Simulation summary

Task: estimate the DFT-r2SCAN result for a free-standing (001) slab, 1.18 nm thick, of NbAs (I4_1md) (asymmetric slab of 8 atomic layers, Nb-terminated top surface, 300 K, transport along the higher-conductivity in-plane <100> direction) (remark: not checked against measurements; magnetic here, unlike the bulk, perhaps spuriously).
Answer: ballistic conductance per unit width 4.36 G₀/nm, ballistic conductance normalised to cross-sectional area 0.287 ×10¹⁵ S/m², Sharvin conductance per unit area relative to the bulk value 5.68, σ/σ_bulk (same constant τ) 4.55 and majority-spin fraction of the ballistic conductance 51 %

Q: What does LAK give for Cd2Ba3Sb4 (C2/m) (r2SCAN-relaxed structure, b < c < a) (remark: without dispersion, so weakly bound layers or chains may lie too far apart; its Fermi surface is small, so slight doping could change this greatly)?
A: The ρλ product (constant mean free path, from the direction-averaged conductivity) is 212 ×10⁻¹⁶ Ω m².

Q: What does PBE0-D3(BJ)//ωB97X-D3(BJ) give for gaseous Ti(OH) (name: hydroxotitanium) (remark: not checked against measurements)?
A: The vertical electron detachment energy of the anion is 0.68 eV.

Task: estimate the r²SCAN+rVV10 result for an unsupported 8-cation-layer slab model of the (0001) surface of α-Al2O3 (corundum, R-3c) (indexed in a 4.8 × 4.8 × 13.0 Å basis, double-sided H2O adsorption, 2 per side per 20 Å² cell) (remark: this method missed its lab check).
Answer: surface energy per unit area (mean of both faces, relative to the crystal and free H2O at 0 K) -0.24 J/m^2 and energy of adsorption on the initially bare film, per H2O (negative when energetically favoured) -1.455 eV

Task: estimate the DFT-r2SCAN result for a regular Si-O bond near the interface of SiO2 on the polar faces of GaN (1.3 Å into the amorphous SiO2 from interface 1, the Ga face, (0001), of GaN against SiO2, total charge 0, reaction: among the atoms of Si-O + H2, a step that breaks Ga-O and H-H and forms Ga-H and O-H) (remark: one path at one site in one model; not checked against measurements).
Answer: EIS − E(site⁰) − E(H2, gas) -0.03 eV and EFS relative to neutral site + H2(g) 0.18 eV

Q: What does LC-ωPBE-D3(BJ)/SMD//B3LYP-D4 give for the aqueous SiH2(OH)-GeH3 + HF reaction (Si–Ge cleavage, SiGe cluster model) (explicit solvation by 3 further H2O, 1 mol dm⁻³ etchant, by an associative mechanism) (remark: this method missed its lab check; in ωB97M-V/SMD it lies below a neighboring minimum, so is no barrier from that side)?
A: The free energy of activation from the separated reactants to the first transition state at 25 °C (Si–F bond formation with 2 hydrogen transfers) is 53.0 kJ/mol and the Gibbs free energy of TS3 (2 H transfers) relative to the separated reactants at 25 °C is 65.3 kJ/mol.

Q: What does ωB97M-V//PBE0-D3(BJ) give for gaseous ScF2?
A: The ground-state spin multiplicity (2S+1) is 2.

Q: What does binary-encounter-Bethe (BEB) theory on Hartree-Fock orbitals with an ωB97M-V threshold give for gaseous SiFBr2I (name: dibromofluoroiodosilane) (remark: not checked against measurements)?
A: The maximum total electron ionization cross section σ_max is 15.3 Å² and the peak position of the electron-impact ionization cross section is 66 eV.

Task: estimate the r²SCAN+rVV10 result for PhSH adsorbed on Si(100)-(2×1), with one H on each dimer atom (0.85 intact molecules per nm²).
Answer: surface deformation energy 0.01 eV, deformation energy of the adsorbate 0.00 eV, interaction energy of adsorbate and substrate frozen in their adsorbed geometries -0.40 eV and dispersion component of the adsorption energy from the nonlocal correlation functional -0.29 eV

Task: estimate the r²SCAN on HSE06 geometries result for Mn incorporated on the Ga sublattice (Mn_Ga) in ZnGaInO4 (P2/m) (Ga and Zn ordered in rows, charge +1, spin 3/2, about Cs symmetry, nucleus: O with 1 Mn at 1.85 Å, 1 Ga at 1.90 Å and 1 Zn at 2.07 Å, 1.85 Å from the atom with the most spin, mean of 2 alike) (remark: in a test radical the isotropic part was over 25% off the all-electron value).
Answer: Fermi contact hyperfine coupling a_iso of ¹⁷O -13.1 MHz and anisotropic part b of the ¹⁷O hyperfine interaction (A∥ = a_iso + 2b) 4.25 MHz

Task: estimate the LC-ωPBE-D3(BJ)/SMD//B3LYP-D4 result for the Si-O bond-breaking step in wet etching of borosilicate glass (cluster model Si(OH)3-OB(OH)3⁻) by aqueous HF2⁻ (explicit solvation by 3 further H2O, 1 mol dm⁻³ etchant, by an associative mechanism) (remark: this method missed its lab check; the change with temperature is unreliable; continuum solvation is poor at so high a charge).
Answer: log10(k_Eyring/s⁻¹) per bond at 80 °C with 1 mol/L etchant 1.6

Q: What does LAK + Boltzmann transport with a constant relaxation time give for VHfP (Pnma) (after r2SCAN structural relaxation, unit cell with b < a < c) (remark: the same calculation in r2SCAN missed its lab check on Hall coefficients for a constant mean free path; a component's sign depends on the scattering that is assumed)?
A: The low-field ordinary Hall constant at 295 K for a field applied along the a direction (positive if hole-like) is 1.04 ×10⁻¹⁰ m³/C, the low-field Hall coefficient R0 for H ∥ b at T = 295 K is -3.88 ×10⁻¹⁰ m³/C, the ordinary Hall coefficient R0 in the low-field limit (T = 295 K, H ∥ c, negative for electrons) is -6.07 ×10⁻¹⁰ m³/C and the ordinary ⟨RH⟩ (295 K, B → 0, orientation average) is -2.97 ×10⁻¹⁰ m³/C.

Task: estimate the HSE06 on r²SCAN+rVV10 geometries result for a 5-layer stack of BN in Ab Ba Ab Ba Ab stacking (stacking written from the bottom layer up, anion sites capitalized) (remark: not checked against measurements).
Answer: vacuum-aligned CBM at M (top-side vacuum reference) -1.030 eV, layer 1 character of the conduction-band minimum (bottom layer = 1) 6 %, layer 2 character of the conduction-band minimum (bottom layer = 1) 25 %, layer 3 character of the conduction-band minimum (bottom layer = 1) 36 %, layer 4 character of the conduction-band minimum (bottom layer = 1) 25 % and layer 5 character of the conduction-band minimum (bottom layer = 1) 6 %

Q: What does r²SCAN+rVV10 give for HF on clean InAs(110) (0.64 intact molecules per nm²)?
A: The surface deformation energy is 0.06 eV, the deformation energy of the adsorbate is 0.04 eV, the interaction energy of adsorbate and substrate frozen in their adsorbed geometries is -0.68 eV, the dispersion component of the adsorption energy from the nonlocal correlation functional is -0.08 eV, the change in zero-point energy upon adsorption is 0.04 eV and the largest harmonic wavenumber of the adsorbed species is 3247 cm^-1.

Q: What does a collision-limit estimate on PBE0-D3(BJ) give for the gas-phase reaction Ni(CO)3(N2) → Ni(CO)3 + N2 (remark: not checked against measurements; at the collision or kT/h limit)?
A: The log10 of the upper-bound first-order rate constant (s⁻¹) in the high-pressure limit at 200 °C is 13.0, the log10 of the upper-bound first-order rate constant (s⁻¹) in the high-pressure limit at 300 °C is 13.1 and the log10 of the upper-bound first-order rate constant (s⁻¹) in the high-pressure limit at 400 °C is 13.1.

Q: What does DFT-r2SCAN give for Mg on Zr's site next to interstitial H in monoclinic ZrO2 (P21/c) (in its lowest form at each charge) (remark: the pair may not be bound; not checked against measurements)?
A: The trap level Et − Ev (3-/-) is 3.79 eV, the rate of change with pressure of ET − EV for the (-1/-3) level is 22 meV/GPa and the shift per unit pressure of the (-1/-3) trap depth measured from the conduction band edge, EC − ET is -21 meV/GPa.

Task: estimate the DFT-r2SCAN result for CsCl-type HgLu (DFT-r2SCAN optimised crystal structure).
Answer: ρ₀λ product (constant mean free path approximation) 12.0 ×10⁻¹⁶ Ω m²

Task: estimate the harmonic transition-state theory on RPBE//rev-vdW-DF2 result for CH3CHCHC* → CH2CHCHC* + H* on the Si-terminated C54-TiSi2(111) surface (remark: the surface itself rearranges).
Answer: log10 of the rate constant of the forward reaction in s⁻¹ at 200 °C 2.6, log10 of the rate constant of the forward reaction in s⁻¹ at 300 °C 4.4, log10 of the rate constant of the forward reaction in s⁻¹ at 400 °C 5.7 and log10 kb (s⁻¹ per site, unit coverages) at 300 °C 6.4

Q: What does CCSD(T)//ωB97X-D3(BJ) give for the gas-phase dissociative ionization e⁻ + SbHF → SbH + F⁺ + 2 e⁻ (remark: not checked against measurements)?
A: The 0 K thermochemical limit for the reaction is 21.51 eV.

Q: What does rev-vdW-DF2 give for the (CH)_Se substitutional defect in an isolated InSe monolayer (remark: a lower bound, as the guest's own compounds aren't counted; not checked against measurements)?
A: The formation energy of the defect in its neutral state, In-rich, with C from graphite and H from H2 gas is 2.54 eV and the formation energy of the defect in its neutral state, Se-rich, with C from graphite and H from H2 gas is 3.43 eV.

Q: What does LAK on r²SCAN geometries give for an In atom (bonded to 6 O; 2.58 Å from the defect) at interstitial H (charge -1; as a hydroxyl; nearest metals In at 2.5 Å, In at 2.6 Å, In at 2.6 Å, Ga at 2.9 Å and In at 3.0 Å) in amorphous multicomponent oxide with In, Ga and Zn cations in a mole ratio of 1:2:1 (remark: such values missed their lab check, which had only other elements; a learned potential made the glass; it may ionize in a larger cell; metals trap two of the electrons, and in HSE06 such forms are almost never as stable as charge +1; includes a lasting rearrangement of the glass)?
A: The C_Q (e²qQ/h) of ¹¹⁵In is 119 MHz.

Task: estimate the PBEsol on r²SCAN+rVV10 geometries result for a self-standing TiO2(100) film of 6 cationic layers derived from the bulk brookite structure (hkl for a 9.2 × 5.4 × 5.1 Å cell, ε_biax = -2%, bare) (remark: not checked against measurements; these methods wrongly put other TiO2 phases below rutile).
Answer: energy relative to the bulk rutile (P42/mnm) phase without strain 300.8 meV per cation and energy of the equally strained crystal that it was cut from relative to the bulk rutile (P42/mnm) phase without strain -21.5 meV per cation

Q: What does optB88-vdW//rev-vdW-DF2 give for the elementary step CH3C(CH3)(O)N* + * → CH3C(CH3)O* + N* on Cu(111) (remark: the same calculation in rev-vdW-DF2 missed its lab check; the top lies below the separated reactants or products)?
A: The activation energy from the adsorbed reactant is 0.69 eV.

Q: What does CCSD(T)//PBE0-D3(BJ) give for the gas-phase reaction GeMe3(StBu) → GeMe3(SH) + Me2C=CH2 (remark: not checked against measurements)?
A: The ΔH(298 K) of reaction is 68.9 kJ/mol.

Q: What does ωB97M-V//r²SCAN+rVV10 give for HfCp(NMe2)3 adsorbed on Ge(100)-(2×1), with one H on each dimer atom (0.78 intact molecules per nm²) (remark: not checked against measurements)?
A: The Ead (negative values indicate attraction to the surface) is -0.82 eV.

Task: estimate the LAK on r²SCAN geometries result for an O atom (bonded to 2 In, 1 Ga and 1 Zn; 2.49 Å from the defect) at interstitial H (charge -1; as a hydroxyl; nearest metals Ga at 2.4 Å, Zn at 2.6 Å, Ga at 2.6 Å, Ga at 2.6 Å and In at 2.9 Å) in amorphous In-Ga-Zn oxide (In:Ga:Zn = 2:1:1) (remark: such values missed their lab check; a learned potential made the glass; the structure isn't a minimum in HSE06; metals trap two of the electrons, and in HSE06 such forms are almost never as stable as charge +1; includes a lasting rearrangement of the glass).
Answer: ¹⁷O quadrupolar coupling constant C_Q -2.78 MHz

Q: What does RPBE//rev-vdW-DF2 give for Mo(CH3NCH2)(N(CH3)2) adsorbed at the Si-terminated (110) face of Mo5Si3 (remark: the same calculation in rev-vdW-DF2 missed its lab check)?
A: The E_f (vs. Mo(s), CH4(g), NH3(g), H2(g)) is 4.95 eV.

Q: What does transition-state theory on CCSD(T)//PBE0-D3(BJ) give for the gas-phase reaction ZrCl3(OMe) → ZrHCl3 + HCHO (remark: not checked against measurements; the saddle lies below the separated products)?
A: The lg(k∞/s⁻¹) at T = 200 °C is -14.2, the lg(k∞/s⁻¹) at T = 300 °C is -9.3 and the lg(k∞/s⁻¹) at T = 400 °C is -5.8.

Q: What does DFT (LDA) give for wurtzite Al0.75Sc0.25N with Si on 4.17% of the cation sites and C on 4.17% of the anion sites (stress-free, one quasi-random Al34Sc12Si2C2N46 cell)?
A: The ε⊥(0) relative to c at fixed strain is 9.63 and the ε33^S (static) is 13.21.

Q: What does transition-state theory with Eckart tunneling on r²SCAN-D4//ωB97X-D3(BJ) give for the gas-phase reaction CoCp(CO)2 + Si(CH3)(OSiH3)3 → Co(CH3)(CO)2 + Si(OSiH3)3(cyclo[CHCHCHCHCH]) (second reactant: a molecular model of a methyl; surface modeled: a low-k organosilicate) (remark: not checked against measurements; needs a change of spin, so may be far slower)?
A: The base-10 logarithm of the bimolecular rate constant in cm³ molecule⁻¹ s⁻¹ for the triplet path at 100 °C in the high-pressure limit is -54.9, the base-10 logarithm of the bimolecular rate constant in cm³ molecule⁻¹ s⁻¹ for the triplet path at 200 °C in the high-pressure limit is -46.7, the base-10 logarithm of the bimolecular rate constant in cm³ molecule⁻¹ s⁻¹ for the triplet path at 300 °C in the high-pressure limit is -41.2 and the base-10 logarithm of the bimolecular rate constant in cm³ molecule⁻¹ s⁻¹ for the triplet path at 400 °C in the high-pressure limit is -37.4.

Q: What does DFT-r2SCAN give for an O atom (bonded to 2 In and 3 Zn; 3.04 Å from the defect) at an O vacancy holding two H (charge 0; as two H on metals; the missing O was bonded to 2 In and 1 Zn; nearest metals Zn at 1.9 Å, In at 2.0 Å, In at 2.1 Å, In at 3.1 Å and In at 3.4 Å) in amorphous In-Zn oxide (In:Zn = 1:1) (remark: such values missed their lab check; a learned potential made the glass; includes a lasting rearrangement of the glass)?
A: The ¹⁷O quadrupolar coupling constant C_Q is 1.34 MHz and the η (EFG) is 0.42.

Q: What does PBEsol + a Boltzmann size-effect model give for B2 PdCu (Pm-3m) (averaged over orientations, single crystal with fully diffuse surfaces) (remark: not checked against measurements; its bulk resistivity comes from a calculation that missed its lab check)?
A: The 295 K resistivity of a 5 nm-thick film is 13.1 μΩ cm, the 295 K resistivity of a 10 nm-thick film is 9.06 μΩ cm, the 295 K resistivity of a 20 nm-thick film is 6.79 μΩ cm and the 295 K resistivity of a 50 nm-thick film is 5.32 μΩ cm.